First-principles data

Nb3B4 in Immm by r2SCAN (remark: not checked against measurements) -> electron-phonon mass enhancement parameter λ 0.348, λtr along the a axis 0.341, transport electron-phonon coupling constant λtr along b 0.366, transport EPC constant λtr (c axis) 0.365, logarithmic average phonon frequency ω_log 35.8 meV